tetragonal bismuth chloride oxide, Cl_O; r2SCAN+rVV10 with HSE06 band edges; transition level above valence band (+1/0): 3.58 eV; transition level below conduction band (+1/0): 0.00 eV